Calculated properties

HgTe (space group No. 194), at 1 GPa; optB86b-vdW (remark: doubtful); average Fermi velocity: 3.376 10⁵ m/s
B2 GaCo (space group No. 221); SCAN; average Fermi velocity: 2.576 10⁵ m/s
AsCu3 (space group No. 221); DFT-r2SCAN (remark: doubtful); average Fermi velocity: 9.324 10⁵ m/s
InCuNi2 (space group No. 123); TPSS (remark: doubtful); average Fermi velocity: 4.110 10⁵ m/s
CoGe (space group No. 194); TASK (remark: doubtful); average Fermi velocity: 5.264 10⁵ m/s
SnInSb (space group No. 107), keeping the InSnBi lattice; DFT-HSE06 (remark: doubtful); average Fermi velocity: 11.40 10⁵ m/s
L12 SnNi3 (space group No. 221), +1% biaxial strain parallel to (001); DFT-PBEsol; average Fermi velocity: 1.502 10⁵ m/s; E_strain: 1.872 meV atom⁻¹; avg. in-plane stress (+ = tension): 2.493 GPa
SnAuAg2 (space group No. 156), keeping the Ag2CuSn lattice; DFT (LDA) (remark: doubtful); average Fermi velocity: 10.31 10⁵ m/s
Ir3Au (space group I4/mmm); DFT-r2SCAN (remark: doubtful); average Fermi velocity: 4.006 10⁵ m/s
PbZr2B (space group No. 166), keeping the Zr2GaB lattice; DFT-HSE06 (remark: doubtful); average Fermi velocity: 6.629 10⁵ m/s
CdGa3 (space group Cmmm), -2% uniaxial strain along [010]; BEEF-vdW (remark: doubtful); average Fermi velocity: 11.03 10⁵ m/s; E_strain: 0.752 meV atom⁻¹
AlAuV2 (space group No. 139); DFT-PBEsol (remark: doubtful); average Fermi velocity: 3.372 10⁵ m/s